Task: estimate the WC result for Cu2HfS2Se (100) [C2/m] (9.2 Å thin film) (remark: doubtful: it includes the strain energy of another functional's geometry).
Answer: surface energy 0.32 J/m2

Q: What does DFT-PBEsol give for Mo4Cr3 [I4/mmm]?
A: The formation energy is 0.09 eV/atom.

Task: estimate the SevenNet-l3i5 (machine-learned potential) result for NaRuPb2O6 [P21/c].
Answer: bulk modulus 56 GPa

Q: What does DFT (r2SCAN) give for Ir2PtNiAl4 (110) [P4mm] (8.3 Å thin film)?
A: The work function is 5.00 eV.

Q: What does DFT (r2SCAN) give for WS2O [P4/mmm]?
A: The calculated band gap is 0.00 eV.

Task: estimate the AM05 result for niobium-site zinc in wolframite indium orthoniobate (1 in every 4 substituted).
Answer: net spin moment of the cell 3 μB and largest spin moment on one atom 0.602 μB

Task: estimate the PET-MAD-S 1.6 (machine-learned potential) result for Hf4PdCu (110) [P4/mmm] (4.5 Å thin film).
Answer: surface energy 1.93 J/m2

Task: estimate the hybrid DFT (HSE06) result for BaVRuO6 (11-20) [P312] (7.7 Å thin film) (remark: not the ground state).
Answer: ionization potential 6.31 eV

Q: What does hybrid DFT (HSE06) give for the (100) surface of Fe2Ge [I4/mmm] (7.6 Å film)?
A: The calculated band gap is 0.00 eV.

Task: estimate the PET-OMat-S (machine-learned potential) result for the (001) surface of TiV3 [Cmcm] (6.3 Å film).
Answer: surface energy 2.00 J/m2

Task: estimate the hybrid DFT (HSE06) result for VMoC [P3m1].
Answer: elastic constant C33 514.0 GPa, elastic constant C44 131.6 GPa and Poisson's ratio (Hill average) 0.251

Task: estimate the hybrid DFT (HSE06) result for stannite Ag2CdGeSe4 (100) (14.7 Å thin film).
Answer: ionization potential 6.39 eV